Calculated properties

[r2SCAN+rVV10] clean, stepped (001) surface of silicon (2×1, SB steps, rebonded edge), reaction AsH2C(CH3)3(g) → AsHC(CH3)3* + H* (dissociative adsorption) at two neighbouring rebonded atoms at a step's foot (bare Si and bare Si), 4.73 nm² cell (remark: other bonds change too; the steps were kept buckled, though a level form with spins is lower in some methods): ΔE_ZPE of the intrinsic activation barrier (adsorbed state → TS) = -0.09 eV, change in the pre-reaction adsorption energy on including ZPE = 0.04 eV
[r2SCAN+rVV10] hydroxylated (101) surface of α-cristobalite SiO2 with 4.9 single silanol groups nm⁻², etch step (*O)2Si(OH)2 + H3PO4(g) → (*O)Si(OH)2(OPO(OH)2) + *OH (H3PO4 breaking the Si-O back bond; once the site has reacted with 1 H2O), 1.63 nm² cell (remark: the saddle may be that of another motion): change in zero-point energy from the adsorbed state to the transition state = 0.00 eV, zero-point contribution to the energy of the transition state above the separated reactants = 0.07 eV
[r2SCAN+rVV10] otherwise clean Si(001)-(2×1) with all first-layer atoms being Ge, reaction GeH2* → GeH* + H* (decomposition of an adsorbed fragment; the group's H moves to a surface Ge atom that is bonded to its site) bridging neighbouring atoms of two dimers in one row (Ge and Ge), 2.36 nm² cell (remark: the reference surface relaxed to a lower form): zero-point energy correction to the activation energy = -0.10 eV, ZPE correction to the reaction energy = -0.02 eV